First-principles data

Calculations on a substrate-free film of 10 cation layers cut parallel to (0001) from a wurtzite-type ZnO crystal (P63mc) (2×2 in-plane cell, positive termination decorated with F⁻ and negative termination with H⁺, 2 of each per 36 Å²) with r2SCAN+rVV10 (remark: not checked against measurements) yield a mean cation–O bond length for 3-coordinate O on the negatively polarized surface of 1.89 Å, a mean Bader charge qB of oxygen with 3 cation neighbours at the negatively polarised face of -1.25 e, a mean bond length ⟨d⟩ between OH and its 3 cation neighbours on the face with negative bound charge of 2.05 Å and a mean q_Bader of OH bound to 3 cations (P− surface) of -0.65 e.

With r2SCAN+rVV10, we obtain for an unsupported (010) nanosheet comprising 6 cationic layers of antipolar Pbca-HfO₂ (top and bottom surfaces each with 2 O swapped for as many NH per 50 Å², Miller indices of the 10.0 × 5.2 × 5.0 Å cell) (remark: not checked against measurements) a mean d(M–O_3c) at the surface of 2.08 Å, an average Bader charge on surface O atoms bonded to 3 cations of -1.32 e, a mean d(M–O_4c) at the surface of 2.25 Å and an average Bader charge on surface O atoms bonded to 4 cations of -1.37 e.

With r2SCAN+rVV10, we obtain for a Pbcn GeO₂ (100) slab model (α-PbO₂ prototype, 6 cation layers, no substrate) (Miller indices referred to a 4.3 × 5.3 × 4.8 Å cell, 3 H₂O adsorbed per 25 Å² surface cell on each side) (remark: not checked against measurements; some molecules are loosely bound and turn easily; sensitive to the arrangement of H) a mean M–(μ_3-O) bond distance on the face with the lower vacuum energy level of 1.90 Å, an average Bader charge QB of oxygen with 3 neighbouring cations at the face where the vacuum level is lower of -1.30 e, an average bond distance d_avg on the lower-vacuum-level face for OH coordinated by 1 cation of 1.81 Å, an atoms-in-molecules (AIM) charge averaged over OH species bonded to 1 cation on the face with the lower-lying vacuum level of -0.65 e, an average bond length d of OH with 2 cation neighbors on the lower-vacuum-level side of 1.90 Å and an atoms-in-molecules (AIM) charge averaged over OH species bonded to 2 cations on the face with the lower-lying vacuum level of -0.63 e.